Simulation summary

pristine Cu(111), surface Cu atom (bonded to 9 Cu, and to N of the adsorbate; 0.2 Å above the adsorbate-free surface's top heavy atom) beside the adsorbed product of the step NMe2* → MeN=CH2* + H* (earlier: NMe2 is adsorbed alone), θ = 1.14 nm⁻² by r2SCAN ΔSCF on r2SCAN+rVV10 geometries (remark: its lab check passed, but had no case like this; the product may have lower forms) => binding energy of the Cu 2p3/2 photoemission line (zero at the Fermi level, calibrated using one measured line) 932.54 eV, EB(Cu 2p3/2) − EB(substrate Cu 2p3/2) -0.26 eV, initial-state term of ΔEB(Cu 2p3/2) relative to the substrate line -0.18 eV, final-state contribution to the Cu 2p3/2 core-level shift relative to the substrate peak -0.08 eV